Computed values

When the (0001) facet of rhombohedral Bi2SnTe4 (bismuth tin telluride) (R-3m, No. 166) is calculated with band alignment in G0W0 (on r2SCAN's bands), the ionisation energy by G0W0 at the most stable face is 5.49 eV and the electron affinity by G0W0 is 4.66 eV.